formula & space group & theory & remark & bulk modulus [GPa] \\
\hline
Al4NPAs2 & Pmm2, No. 25 & PET-OMAD-S (machine-learned potential) & - & 88 \\
Ta6PdRhPt4 & I4/mmm, No. 139 & PET-MAD-S 1.6 (machine-learned potential) & - & 230 \\
Ca2CrNbO6 & P21/c, No. 14 & PET-OMat-S (machine-learned potential) & not the ground state & 160 \\
Ag3Cu2 & I4/mmm & PBEsol & - & 134 \\
CaScPt2Ga2 & P-3m1, No. 164 & PET-OMAD-S (machine-learned potential) & - & 81 \\
Pb4Zr3TiO12 & Cm & PBEsol & - & 125 \\
ZrPdIn2 & Cmcm, No. 63 & PBEsol & - & 119 \\
Cr3Pt5 & Cmmm, No. 65 & PBEsol & doubtful & 241 \\